Computed values

Within r2SCAN+U, MnK$_2$Cl$_6$ in Fm$\bar{3}$m is found to have a field gradient's asymmetry (Cl) of 0.00, a quadrupole coupling size (Cl) of 37.9 MHz and a highest NQR line (Cl) of 18.9 MHz.

Zn$_2$Ca$_2$SrSi$_2$ in R$\bar{3}$m was studied in r2SCAN+rVV10, where its field gradient's asymmetry (Zn) equals 0.00, its quadrupole coupling size (Zn) equals 28.1 MHz, its highest NQR line (Zn) equals 8.43 MHz, its field gradient Vzz (Si) equals 0.24 ×10²¹ V/m² and its field gradient's asymmetry (Si) equals 0.00.

Within r2SCAN, Hf2PtAl3 in R-3m is found to have a field gradient's asymmetry (Hf) of 0.00, a field gradient Vzz (Al) of -0.92 ×10²¹ V/m², a quadrupole coupling size (Al) of 3.27 MHz and a highest NQR line (Al) of 0.884 MHz.

Within r2SCAN, HfMn3Rh4 in Im-3m is found to have a field gradient's asymmetry (Rh) of 0.00.